crystal  space group  functional  atomic volume [Å³ per atom]
SrAcH5  I41md  r2SCAN meta-GGA  14.1
PbSiO4  I41/amd  r²SCAN+rVV10  11.5